Computed values

Calculations on Ba2ZrSnO6 (space group #123) ((110) biaxial strain, ε = +3.6%) with DFT-PBEsol yield a static dielectric constant of 65.6.

Calculations on Mg2CdHg3O6 (space group #156) with PET-OMat-S (machine-learned potential) (remark: without LO-TO splitting) yield a maximum zone-center phonon frequency (no LO-TO splitting) of 448 cm-1.

Calculations on GeBi2S2Te2 (space group #119) (P = 8 GPa) with PET-MAD-S 1.6 (machine-learned potential) yield a mean atomic volume of 25.0 Å3/atom.

With rSCAN, we obtain for PbHfO3 (space group #87) (remark: doubtful: it includes the strain energy of another functional's geometry) a structural energy difference relative to the Pm-3m form of 40.50 meV atom⁻¹.

Calculations on RbYHf2O6 (space group #123) with MACE-MPA-0 (machine-learned potential) (remark: without LO-TO splitting) yield a maximum zone-center phonon frequency (no LO-TO splitting) of 817 cm-1.

With DFT-PBE, we obtain for Ga2AlAs3 (space group #119) an incompressibility of 64 GPa.

With r2SCAN+D3(BJ), we obtain for CdSnO2 (space group #99) a hole effective mass (harmonic mean over directions) of 0.735 m0.

With DFT-PBEsol, we obtain for ordered W0.5Mo0.5O3 (space group #123) (remark: doubtful) a density of states within about 0.2 eV of the Fermi energy of 0.086 states/eV per atom.

With DFT-PBEsol, we obtain for WRu3O8 (space group #12) ((010) biaxial strain, ε = -4.5%) a density of states within about 0.4 eV of the Fermi energy of 0.611 states/eV per atom, a strain energy per atom of 16.29 meV atom⁻¹ and a half-trace of the in-plane stress tensor (compression negative) of -6.108 GPa.

Calculations on NaLiTe (space group Pnma) with DFT-PBEsol yield an electron effective mass of 0.20 m0.

Calculations on Sr2Si (space group #225) (at the lattice parameters of Ca2Si) with DFT-r2SCAN yield an isotropic Poisson ratio (VRH) of 0.348, a longitudinal sound velocity vl (polycrystalline) of 4.877 km/s, a vt (polycrystal) of 2.357 km/s and an elastic-constant Debye temperature TD of 251.9 K.

Calculations on In7AlP3Sb5 (space group #156) (biaxially strained by +2.4% in the (0001) plane, cell otherwise fixed) with DFT-PBEsol yield a mean nearest-neighbour distance of 2.673 Å, a minimum first-shell distance around Sb of 2.787 Å and a longest Sb bond length in the first coordination shell of 2.856 Å.

Calculations on a free-standing 2D crystal of MoS2 (in-plane εxx = εyy = +2.4%) with HSE06@PBE yield a calculated band gap of 1.66 eV.

With RPBE, we obtain for CoCuAl6 (space group #187) (P = 2.5 GPa) a mean atomic volume of 14.8 Å3/atom.

Calculations on ZrBr2 (space group #225) with DFT-PBEsol yield a mean atomic volume of 23.9 Å3/atom.

Calculations on Pr2Ni5B4 (space group #12) with DFT-PBE yield a mean atomic volume of 12.6 Å3/atom.